DFT results

Calculations on the point defect Si_Hf in monoclinic HfO₂ (#14) (charge +1, spin 1/2, about C1 symmetry, nucleus: O with 3 Hf at 2.07 to 2.15 Å, 4.2 Å from the atom with the most spin) with r²SCAN on HSE06 geometries (remark: in a test radical the isotropic part was over 25% off the all-electron value) yield a ¹⁷O Fermi contact term of -5.15 MHz and an anisotropic ¹⁷O hyperfine coupling constant b (A∥ = a + 2b) of -2.66 MHz. Calculations on an F atom (in FN; bonded to N; accepting an H bond from O) of reacted NF3 (split into FNO (with O from the slab, with no bond to the surface) and 2 × F (on Si)) on surface of dried amorphous SiO₂, with exposed Si atoms under strain and 1.4 free OH per square nanometre (surface coverage 0.69 nm⁻²) with r²SCAN ΔSCF on r²SCAN+rVV10 geometries (remark: not checked against measurements; one small patch, and a learned potential made the glass; the surface is metastable, as it has a lower form; other products may be lower) yield a F 1s CLS in the initial-state approximation, relative to F bonded to N in isolated NF₃ molecules of -2.27 eV.